Crystal & System & Theory & Remark & Result \\
\hline
(001)-oriented monoclinic HfO₂ with an aminated surface of 3.8 NH₂ bridges and 3.8 OH bridges per nm² & reaction N-H* + MoCl5 → N-MoCl4* + HCl, surface cell area 1.06 nm², p = 10 Pa & transition-state theory on HSE06-D3(BJ)//r²SCAN+rVV10 & r2SCAN+rVV10 missed its lab check on sticking probabilities; other bonds change too; the adsorbed molecule has a nearly broken bond; the slab has a lower form; with estimated vibrations & log10(net TOF / s⁻¹) at 150 °C, without competing reactions 3.4; log10(net TOF / s⁻¹) at 250 °C, without competing reactions 4.1; log10(net TOF / s⁻¹) at 350 °C, without competing reactions 4.1; log10(net TOF / s⁻¹) at 450 °C, without competing reactions 4.1 \\
clean Cu(111) & reaction Ir(MeCp)(chd) → C12H14Ir* + H* (by C-H scission; Ir(MeCp)(chd) = (1,3-cyclohexadiene)(methylcyclopentadienyl)iridium) at a full inhibitor layer of aniline (bound by aniline → C6H6N* + ½ H2; 5.4 per nm²), surface cell area 1.48 nm², p = 10 Pa & transition-state theory on rev-vdW-DF2//r²SCAN+rVV10 & not checked against measurements; a surface atom is drawn up, over an unknown barrier; from a constrained structure, not a true saddle; the final products' energy is unknown; with estimated vibrations & log10(net TOF / s⁻¹) at 150 °C, without competing reactions -28.5; log10(net TOF / s⁻¹) at 250 °C, without competing reactions -23.2; log10(net TOF / s⁻¹) at 350 °C, without competing reactions -19.6 \\
a-SiO₂ slab with 4.1 surface OH per nm² & reaction [C8H17O3P]H* + Ru(EtCp)2 → [C8H17O3P]Ru(EtCp)* + EtCpH (Ru(EtCp)2 = bis(ethylcyclopentadienyl)ruthenium) at a full inhibitor layer of octylphosphonic acid (bound by OctPO3H2 + OH* → PC8H18O3* + H2O; 4.1 per nm²), surface cell area 1.45 nm², p = 10 Pa & transition-state theory on optB88-vdW//r²SCAN+rVV10 & not checked against measurements; from a constrained structure, not a true saddle; one patch of a glass that a learned potential made; the final products' energy is unknown; the slab has a lower form; with estimated vibrations & log10(net TOF / s⁻¹) at 150 °C, without competing reactions -58.6; log10(net TOF / s⁻¹) at 250 °C, without competing reactions -48.1; log10(net TOF / s⁻¹) at 350 °C, without competing reactions -40.9 \\
bare (100) face of TiN & reaction [C5H7N2]* + Ru(tmm)(CO)3 → [C5H7N2]Ru(tmm)(CO)2* + CO (Ru(tmm)(CO)3 = tricarbonyl(trimethylenemethane)ruthenium) at a full inhibitor layer of 1,3-dimethylimidazol-2-ylidene (bound by IMe → C5H7N2* + ½ H2; 3.4 per nm²), surface cell area 1.78 nm², p = 10 Pa & transition-state theory on r²SCAN+rVV10 & not checked against measurements; from a constrained structure, not a true saddle; its electronic state is in doubt; the final products' energy is unknown; with estimated vibrations & log10(net TOF / s⁻¹) at 150 °C, without competing reactions -42.3; log10(net TOF / s⁻¹) at 250 °C, without competing reactions -34.6; log10(net TOF / s⁻¹) at 350 °C, without competing reactions -29.4 \\
clean W(110) & reaction Hf(NMe2)4 → Hf(NMe2)3* + NMe2* (Hf(NMe2)4 = tetrakis(dimethylamido)hafnium) at a full inhibitor layer of pentanenitrile (bound by BuCN → C5H8N* + ½ H2; 2.7 per nm²), surface cell area 1.48 nm², p = 10 Pa & transition-state theory on r²SCAN+rVV10 & not checked against measurements; the product can fall back, so it assumes a further step that takes 1 s; with estimated vibrations & log10(net TOF / s⁻¹) at 150 °C, without competing reactions -21.7; log10(net TOF / s⁻¹) at 250 °C, without competing reactions -21.3; log10(net TOF / s⁻¹) at 350 °C, without competing reactions -21.1 \\
clean Ru(0001) & reaction TiBr4 → TiBr3* + Br* at a full inhibitor layer of (dimethylamino)trimethylsilane (bound by SiMe3(NMe2) → SiC5H14N* + ½ H2; 1.9 per nm²), less one molecule per cell,, surface cell area 1.57 nm², p = 10 Pa & transition-state theory on optB88-vdW//r²SCAN+rVV10 & not checked against measurements; an unconfirmed saddle; other bonds change too; the inhibitors move aside, over an unknown barrier; the product can fall back, so it assumes a further step that takes 1 s; with estimated vibrations & log10(net TOF / s⁻¹) at 250 °C, without competing reactions -1.9; log10(net TOF / s⁻¹) at 400 °C, without competing reactions -1.4; log10(net TOF / s⁻¹) at 550 °C, without competing reactions -1.0 \\